Simulation summary

aqueous cleavage of the Si-Si bond of Si(OH)3-SiH2PH2 (a cluster model of phosphorus-doped silicon) by water, associative pathway in pure water, 3 extra explicit H2O
functional: PBE0-D3(BJ)/SMD//B3LYP-D4
remark: this method missed its lab check; in ωB97M-V/SMD it lies below a neighboring minimum, so is no barrier from that side
Gibbs energy of the first transition state relative to the separated reactants (Si-O forms, 25 °C): 57.0 kJ/mol
Gibbs energy of the third transition state relative to the separated reactants (2 H transfers, 25 °C): 56.8 kJ/mol

aqueous oxidation of the Si-Si bond of SiF3-SiH3 (a silicon cluster model) by H2O2 with F⁻, 3 additional explicit water molecules, 1 M preassociated etchant, stepwise oxidation
functional: r²SCAN-D4/SMD//B3LYP-D4
remark: this method missed its lab check; no saddle was found, so a constrained structure stands in for it
Gibbs energy of the first transition state relative to the separated reactants (Si-F forms, 25 °C): 26.6 kJ/mol

aqueous OH⁻-induced Ge–Ge bond cleavage in Ge(OGeH3)(GeH3)2–GeH3, a cluster model for germanium beneath its native oxide, explicit solvation by 3 extra waters, 1 molar etchant, direct channel, not via an adduct
functional: PBE0-D3(BJ)/SMD//B3LYP-D4
remark: this method missed its lab check; no saddle was found, so a constrained structure stands in for it
Gibbs energy of the first transition state relative to the separated reactants (Ge-O forms and Ge-Ge breaks, 25 °C): 82.7 kJ/mol

the aqueous cleavage of the Si-O bond of SiF3-OSiH3 (a cluster model of SiO2) by water, 2 further explicit waters, in pure water, associative path
functional: LC-ωPBE-D3(BJ)/SMD//B3LYP-D4
remark: this method missed its lab check; no saddle was found, so a constrained structure stands in for it
Gibbs energy of the first transition state relative to the separated reactants (Si-O forms, 25 °C): 24.7 kJ/mol